Simulation summary

Q: What does rVV10 give for ordered MgAs0.5P1.5 in C2, #5?
A: The volume is 23 Å^3/atom.

Q: What does LAK give for TaGeSi in F222, #22?
A: The volume is 16 Å^3/atom.

Task: estimate the PET-OMat-S (machine-learned potential) result for Mg2ZnN2 in I4/mmm (at 12 GPa).
Answer: volume 11 Å^3/atom

Task: estimate the DFT-PBEsol result for SnLa3O2 in Fmmm, #69.
Answer: volume 23 Å^3/atom